First-principles data

Hg4CdTe5 in I-4m2, #119 / the study of doping limits (r2SCAN+rVV10, against HSE06's band edges) / EC − EF at the n-type doping limit -0.56 eV / p-type doping limit above the VBM -0.31 eV
AgBiMo2O8 in C2/m / DD-RSH-CAM / computed Eg (DD-RSH-CAM) 3.62 eV